Formula; Space group; Case; Functional; Result
SrTaNb2O6; Amm2; -3% biaxial strain in the (100) plane; DFT (LDA); volume 11.9 Å³ per atom
LuTaO4; I-4m2, no. 119; -; DFT (LDA); calculated Eg (direct) 2.944 eV